First-principles data

PBEsol on HSE06 geometries run on Si(001)/SiO2/HfO2 structure with lanthanum incorporated in the gate dielectric, O vacancy with added F (charge +1; at the SiO2/HfO2 interface nearest the channel's upper face; nearest its centre are F at 0.0 Å, Si at 1.7 Å and O at 2.5 Å) in a stack (remark: atoms' shifts narrowly missed their lab check; one small model of the interface) finished: initial-state Si 2p binding-energy shift caused by the defect (one atom 1.7 Å from the defect's centre) = 1.16 eV, initial-state O 1s binding-energy shift caused by the defect (one atom 2.5 Å from the defect's centre, the lower in value of 2 sorts there) = 0.59 eV, initial-state O 1s binding-energy shift caused by the defect (one atom 2.5 Å from the defect's centre, the higher in value of 2 sorts there) = 0.72 eV, initial-state O 1s binding-energy shift caused by the defect (one atom 2.7 Å from the defect's centre) = 0.50 eV, initial-state La 3d binding-energy shift caused by the defect (mean over 2 atoms 2.7 Å from the defect's centre) = 0.47 eV, initial-state O 1s binding-energy shift caused by the defect (one atom 2.8 Å from the defect's centre) = 0.25 eV
PBEsol on HSE06 geometries run on monoclinic HfO2(001)/amorphous SiO2 stack, regular Si atom (as a self-trapping site) (charge -2; 1.4 Å into the amorphous SiO2 from the interface; nearest its centre are Si at 0.0 Å, O at 1.7 Å and O at 1.7 Å) in a stack (remark: atoms' shifts narrowly missed their lab check; one small model of the interface; atoms move off their sites) finished: initial-state Si 2p binding-energy shift caused by the defect (one atom 0.0 Å from the defect's centre) = -1.69 eV, initial-state O 1s binding-energy shift caused by the defect (one atom 1.7 Å from the defect's centre, the lower in value of 2 sorts there) = -1.31 eV, initial-state O 1s binding-energy shift caused by the defect (one atom 1.7 Å from the defect's centre, the higher in value of 2 sorts there) = -0.92 eV, initial-state O 1s binding-energy shift caused by the defect (one atom 1.9 Å from the defect's centre) = -0.04 eV, initial-state Si 2p binding-energy shift caused by the defect (one atom 3.1 Å from the defect's centre, the lower in value of 2 sorts there) = -0.98 eV, initial-state Si 2p binding-energy shift caused by the defect (one atom 3.1 Å from the defect's centre, the higher in value of 2 sorts there) = -0.92 eV
PBEsol on HSE06 geometries run on orthorhombic Hf0.5Zr0.5O2(100) film on an amorphous SiO2 substrate, O vacancy (charge 0; 3.0 Å into the amorphous SiO2 from the interface; nearest its centre are Si at 1.4 Å, Si at 1.4 Å and O at 2.3 Å) in a stack (remark: atoms' shifts narrowly missed their lab check; one small model of the interface; the alloy is an ordered stand-in) finished: initial-state Si 2p binding-energy shift caused by the defect (one atom 3.6 Å from the defect's centre) = 0.02 eV, initial-state O 1s binding-energy shift caused by the defect (one atom 3.7 Å from the defect's centre) = -0.06 eV
PBEsol on HSE06 geometries run on Si3N4 on the polar faces of Al0.25Ga0.75N, N vacancy (charge +3; 1.2 Å into the amorphous Si3N4 from the interface at the metal face (0001) of Al0.25Ga0.75N; nearest its centre are Si at 2.1 Å, Ga at 2.3 Å and N at 2.5 Å) in a stack (remark: atoms' shifts narrowly missed their lab check; one small model of the interface) finished: initial-state Si 2p binding-energy shift caused by the defect (one atom 2.1 Å from the defect's centre) = 1.94 eV, initial-state Ga 2p binding-energy shift caused by the defect (one atom 2.3 Å from the defect's centre) = 1.95 eV, initial-state N 1s binding-energy shift caused by the defect (one atom 2.5 Å from the defect's centre) = 2.10 eV, initial-state N 1s binding-energy shift caused by the defect (one atom 2.6 Å from the defect's centre) = 2.00 eV, initial-state Si 2p binding-energy shift caused by the defect (one atom 2.9 Å from the defect's centre) = 1.98 eV, initial-state N 1s binding-energy shift caused by the defect (one atom 2.9 Å from the defect's centre, the lower in value of 2 sorts there) = 1.20 eV
PBEsol on HSE06 geometries run on HfO2/SiO2 on s-Si0.5Ge0.5(001) (pseudomorphic to Si), O vacancy (charge 0; 0.1 Å into the amorphous SiO2 from the Si0.5Ge0.5/SiO2 interface at the channel's upper face; nearest its centre are Si at 1.3 Å, Si at 1.3 Å and O at 2.2 Å) in a stack (remark: atoms' shifts narrowly missed their lab check; one small model of the interface; the alloy is an ordered stand-in) finished: initial-state Si 2p binding-energy shift caused by the defect (mean over 2 atoms 1.3 Å from the defect's centre) = -0.20 eV, initial-state O 1s binding-energy shift caused by the defect (one atom 2.2 Å from the defect's centre) = 0.10 eV, initial-state O 1s binding-energy shift caused by the defect (one atom 2.3 Å from the defect's centre) = 0.10 eV, initial-state Ge 2p binding-energy shift caused by the defect (mean over 2 atoms 3.1 Å from the defect's centre) = 0.03 eV, initial-state Si 2p binding-energy shift caused by the defect (one atom 3.2 Å from the defect's centre) = 0.06 eV, initial-state Ge 2p binding-energy shift caused by the defect (one atom 3.3 Å from the defect's centre) = 0.06 eV
PBEsol on HSE06 geometries run on amorphous SiO2 on an amorphous InGaZnO4 substrate (structural model 2), O vacancy (charge +2; 2.9 Å into the amorphous SiO2 from the interface; nearest its centre are O at 2.6 Å, O at 2.6 Å and O at 2.7 Å) in a stack (remark: atoms' shifts narrowly missed their lab check; one small model of the interface; includes a wider rearrangement of the stack; atoms move off their sites) finished: initial-state Si 2p binding-energy shift caused by the defect (one atom 2.9 Å from the defect's centre) = 1.10 eV, initial-state O 1s binding-energy shift caused by the defect (one atom 2.9 Å from the defect's centre) = 0.29 eV, initial-state Si 2p binding-energy shift caused by the defect (one atom 3.0 Å from the defect's centre) = 0.46 eV, initial-state O 1s binding-energy shift caused by the defect (mean over 2 atoms 3.1 Å from the defect's centre) = 0.64 eV, initial-state O 1s binding-energy shift caused by the defect (one atom 3.2 Å from the defect's centre, the lower in value of 2 sorts there) = 0.61 eV, initial-state O 1s binding-energy shift caused by the defect (one atom 3.2 Å from the defect's centre, the higher in value of 2 sorts there) = 0.76 eV
PBEsol on HSE06 geometries run on heteroepitaxial Si0.5Ge0.5 on Si(001) constrained to the substrate's in-plane lattice constant, Si vacancy (charge 0; 3.4 Å into the Si from the interface; nearest its centre are Si at 2.0 Å, Si at 2.1 Å and Si at 2.1 Å) in a stack (remark: atoms' shifts narrowly missed their lab check; one small model of the interface) finished: initial-state Si 2p binding-energy shift caused by the defect (one atom 2.0 Å from the defect's centre) = 0.40 eV, initial-state Si 2p binding-energy shift caused by the defect (mean over 3 atoms 2.1 Å from the defect's centre) = 0.37 eV, initial-state Si 2p binding-energy shift caused by the defect (one atom 3.5 Å from the defect's centre) = 0.21 eV, initial-state Si 2p binding-energy shift caused by the defect (mean over 3 atoms 3.6 Å from the defect's centre) = 0.21 eV, initial-state Si 2p binding-energy shift caused by the defect (mean over 6 atoms 3.8 Å from the defect's centre) = -0.11 eV, initial-state Si 2p binding-energy shift caused by the defect (mean over 2 atoms 3.9 Å from the defect's centre) = -0.11 eV
PBEsol on HSE06 geometries run on SiO2/Al0.25Ga0.75N structure with polar interfaces, N dangling bond (backed by three Ga) with added H (charge +1; spin moment 1 μB; 0.4 Å into the Al0.25Ga0.75N from the interface at the N face (000-1) of Al0.25Ga0.75N; nearest its centre are H at 0.5 Å, N at 0.5 Å and Ga at 2.1 Å) in a stack (remark: atoms' shifts narrowly missed their lab check; one small model of the interface; its carriers may lie in a trap of the stack's own) finished: initial-state Si 2p binding-energy shift caused by the defect (one atom 3.1 Å from the defect's centre) = 0.66 eV, initial-state N 1s binding-energy shift caused by the defect (one atom 3.1 Å from the defect's centre, the lower in value of 2 sorts there) = 0.51 eV, initial-state N 1s binding-energy shift caused by the defect (one atom 3.1 Å from the defect's centre, the higher in value of 2 sorts there) = 0.64 eV, initial-state N 1s binding-energy shift caused by the defect (one atom 3.2 Å from the defect's centre) = 0.46 eV, initial-state Si 2p binding-energy shift caused by the defect (one atom 3.3 Å from the defect's centre) = 0.93 eV, initial-state Ga 2p binding-energy shift caused by the defect (one atom 3.4 Å from the defect's centre) = 1.07 eV